{"formula": "pseudomorphic Co monolayer on Cu(111)", "xc": "RPBE", "remark": "the added element's arrangement is assumed", "work function [eV]": 4.99}
{"formula": "Al", "sg": "Fm-3m", "case": "(501) surface, unreconstructed, vicinal to (100)", "xc": "GGA-PBEsol", "remark": "not checked against measurements", "work function [eV]": 4.26, "experimental value": "Al (Fm-3m): work function = 4.3 eV (approximate value)"}